First-principles data

We ran r²SCAN+SOC on the (11-20) surface of Ga3B2P3Sb2 [#160] (5.6 Å thick) and found that its calculated E_g^dir is 0.443 eV. We ran HSE06 on the (111) surface of beta-cobalt (4.0 Å thick) (remark: doubtful: it includes the strain energy of another functional's geometry) and found that its surface formation energy is 2.26 J m-2. Experimentally, Co (Fm-3m) has a mean surface energy of 2.282 J/m² (high temperature, near melting point).